* LiYSiSe<sub>4</sub> in P2<sub>1</sub>: r²SCAN+rVV10 volume per atom 24.5 Å³/atom
* BeSbF<sub>5</sub> in Pnma: r²SCAN+rVV10 density 3.73 g/cc, E<sub>compound</sub> − E<sub>competing</sub> phases 39 meV atom⁻¹, cohesive energy per atom 4.49 eV/atom
* GdRhP in I4<sub>1</sub>md: r2SCAN density 8.56 g/cc, E<sub>compound</sub> − E<sub>competing</sub> phases -67 meV atom⁻¹, cohesive energy per atom 5.64 eV/atom, DOS(E<sub>F</sub>) 0.41 per eV per atom
* ThOS in P4/nmm: r2SCAN density 8.68 g/cc, E<sub>compound</sub> − E<sub>competing</sub> phases -110 meV atom⁻¹, cohesive energy per atom 7.27 eV/atom; vs expt.: density 8.78 g/cm³ (PbFCl type, X-ray density)
* Mg<sub>5</sub>Ni<sub>3</sub>Sb in C2: r2SCAN Ni d bandwidth W<sub>d</sub> (middle 80% of filled states) 2.00 eV
* Rb<sub>3</sub>GdF<sub>6</sub> in I4/m: r2SCAN (remark: the magnetic order is undecided) maximum atomic magnetic moment μ<sub>max</sub> 6.83 Bohr magnetons, spontaneous magnetization 0.38 T, E(lowest non-FM order) − E(FM) 0.0 meV per magnetic atom
* CaNi<sub>2</sub>Cl<sub>6</sub> in Fddd: r²SCAN+U net magnetic moment μ 0.44 μB per atom
* K<sub>2</sub>CdGeO<sub>4</sub> in I-4: r²SCANh formation energy from the elements -1.76 eV/atom
* CeRu2Si2 in I4/mmm: PBE elastic shear modulus 76.8 GPa, elastic modulus (E) 195 GPa
* Hf<sub>2</sub>VO<sub>5</sub> in Cmcm: PBE density 7.46 g/cc, E<sub>compound</sub> − E<sub>competing</sub> phases 171 meV atom⁻¹, cohesive energy per atom 7.15 eV/atom
* Lu<sub>5</sub>Os<sub>3</sub>Ir<sub>8</sub>B<sub>2</sub> in P3m1: r2SCAN density 17.35 g/cc, E<sub>compound</sub> − E<sub>competing</sub> phases 73 meV atom⁻¹, cohesive energy per atom 7.09 eV/atom, DOS(E<sub>F</sub>) 0.60 per eV per atom
* Mn<sub>4</sub>Ni<sub>3</sub>Be<sub>3</sub>Si<sub>2</sub> in P-6m2: r2SCAN formation energy from the elements -0.29 eV/atom